DFT results

ordered Zn$_{0.5}$Cd$_{0.5}$Ga$_2$O$_4$ (C2/m) / DFT-PBEsol / m$_e$*: 0.20 mₑ
rock-salt barium telluride (Fm$\bar{3}$m), pressurized to 0.5 GPa / DFT-r2SCAN / m$_e$*: 0.38 mₑ
YScAlN$_3$ (P3m1), -1% [0001] uniaxial strain / LAK / m$_e$*: 0.33 mₑ
In$_2$GaSbAs$_2$ (I$\bar{4}$m2) / DFT-HSE06 (remark: doubtful: the gap is so narrow that the bands may be inverted) / m$_e$*: 0.02 mₑ